DFT results

Q: What does r2SCAN+rVV10 give for the band of the Si-O stretch of OH bonded to Si (mixed with the motion of the slab's own bonds; bend of OH bonded to Si; the higher in wavenumber of 2 such; 3 modes per cell) at the reacting site after the step O-H* + O-MoCl4* → (O)2MoCl3* + HCl (earlier: MoCl5 binds at O-H and loses Cl as HCl) on amorphous SiO2 surface carrying 4.1 × 10¹⁴ OH/cm² (cell area 1.5 nm²) (remark: not checked against measurements; one small patch, and a learned potential made the glass; the product may have lower forms)?
A: The integrated IR absorption intensity per cell, polarised along the surface normal is 11 km/mol.

Task: estimate the r2SCAN+rVV10 result for the band of the symmetric stretch of H bonded to two Si (one mode per cell) at the reacting site after the step Si2H6(g) → Si2H5* + H* (at the two atoms of one dimer (bare Si and bare Ge)) on adsorbate-free Si(001)-(2x1) (cell area 2.4 nm²) (remark: not checked against measurements; this method's intensities are noisy on Si and Ge, and weak ones by twofold or more; the product may have lower forms).
Answer: integrated IR absorption intensity per cell, polarised along the surface normal 14 km/mol

Task: estimate the GGA-PBEsol result for the band of the antisymmetric N-H stretch of hydrogen-bonded NH2 bonded to Hf and Si (one mode per cell) at the reacting site after the step N-H* + Hf(OMe)4 → N-Hf(OMe)3* + MeOH on β-Si3N4(0001) with 6.0 NH2 and 6.0 NH per nm² (1.5 nm² cell) (remark: not checked against measurements; the product may have lower forms; rough, from few k-points).
Answer: in-plane infrared intensity I_x + I_y per cell 240 km/mol